Computed values

## rhombohedral BiSbTe3 in R3m, rhombohedral, atomically thin sheet, 1-layer-thick film
PBE+D3 results
electron affinity (EA): 4.38 eV